Computed values

According to TPSS, trigonal AgBr<sub>2</sub>Na [#156] (on the lattice of NaAgCl2) has a calculated minimum direct energy gap of 2.077 eV. According to HSE06@PBE, trigonal BaK<sub>2</sub>S<sub>2</sub> [#164] has a calculated minimum direct energy gap of 3.829 eV. At the PBEsol level, Ruddlesden-Popper strontium orthotitanate [#139] shows a calculated minimum direct energy gap of 2.125 eV. At the B3LYP level, scheelite-type yttrium orthovanadate shows a calculated minimum direct energy gap of 4.552 eV. Experiment gives YVO4 (I41/amd) a band gap of 3.5 eV (host of activated phosphor).